Simulation summary

With DFT (r2SCAN), we obtain for BaRhF₅ (C2/c) a r2SCAN band gap without spin-orbit coupling of 1.04 eV.
Calculations on aluminum antimonate (Cmmm) with DFT (r2SCAN) yield a r2SCAN band gap without spin-orbit coupling of 2.70 eV.
With DFT (r2SCAN), we obtain for YHBrCl (P6̄m2) a r2SCAN band gap without spin-orbit coupling of 4.28 eV.
With DFT (r2SCAN), we obtain for KMgP (P4/nmm) a r2SCAN band gap without spin-orbit coupling of 2.30 eV.
With DFT (r2SCAN), we obtain for La₅Y₁₁O₂₄ (P1) a r2SCAN band gap without spin-orbit coupling of 4.05 eV.
With DFT (r2SCAN), we obtain for C5H11Cl3GaN (P-1) a r2SCAN band gap without spin-orbit coupling of 5.73 eV.
With DFT (r2SCAN), we obtain for CsCd₂Cl₅ (Cmcm) a r2SCAN band gap without spin-orbit coupling of 3.52 eV.
With DFT (r2SCAN), we obtain for YInS₃ (P2₁/m) a r2SCAN band gap without spin-orbit coupling of 2.39 eV.
With DFT (r2SCAN), we obtain for Ga₇AlAs₈ (F4̄3m) a r2SCAN band gap without spin-orbit coupling of 1.08 eV.
With DFT (r2SCAN), we obtain for K2CuInCl6 (Fm-3m) a r2SCAN band gap without spin-orbit coupling of 0.13 eV.
Calculations on Ca₁₀V₆O₂₅ (P3̄) with DFT (r2SCAN) yield a r2SCAN band gap without spin-orbit coupling of 2.83 eV.
Calculations on Tl₃In₃SnBr₈ (R3̄m) with DFT (r2SCAN) yield a r2SCAN band gap without spin-orbit coupling of 1.88 eV.
Measurements on BaO (rocksalt, Fm-3m) find a band gap of 4.0 eV. With DFT (r2SCAN), we obtain for barium oxide (P6₃/mmc) a r2SCAN band gap without spin-orbit coupling of 2.53 eV.
With DFT (r2SCAN), we obtain for Rb₂HgCl₂F₂ (I4/mmm) a r2SCAN band gap without spin-orbit coupling of 2.69 eV.
With DFT (r2SCAN), we obtain for LiTlCl₄ (P4̄2c) a r2SCAN band gap without spin-orbit coupling of 2.71 eV.
Calculations on Fr₂GaCl₅ (I4mm) with DFT (r2SCAN) yield a r2SCAN band gap without spin-orbit coupling of 4.02 eV.